DFT results

formula, space group, case, method, result
monoclinic HfO2, "P2_1/c, monoclinic", "Nb replacing Hf (Nb_Hf), charge 0, spin 1/2, about C1 symmetry, nucleus: O with 1 Nb at 2.00 Å and 2 Hf at 2.07 to 2.13 Å, 2.0 Å from the atom with the most spin", r2SCAN on HSE06 geometries, net spin within the atom's Voronoi cell 0.026 electrons
4H-SiC, "P6_3mc, hexagonal", "complex formed by vanadium replacing Si and antisite C on the Si sublattice, 4H polytype, charge -1, spin 1, on the quasi-cubic site of Si and the quasi-cubic site of Si, about C1 symmetry, nucleus: Si with 4 C at 1.83 to 1.90 Å, 3.13 Å from the atom with the most spin", HSE06, net spin within the atom's Voronoi cell 0.010 electrons; s-orbital spin population in the atom's PAW sphere 0.004 electrons; p-projected spin magnetization within the atom's PAW sphere 0.005 electrons; d-projected spin magnetization within the atom's PAW sphere -0.001 electrons
Si-I, -, "S at a substitutional site (S_Si), charge +1, spin 1/2, about Td symmetry, nucleus: Si with 4 Si at 2.36 to 2.37 Å, 5.87 Å from the atom with the most spin, mean of 12 alike", DD-PBE0 on HSE06 geometries, net spin within the atom's Voronoi cell 0.006 electrons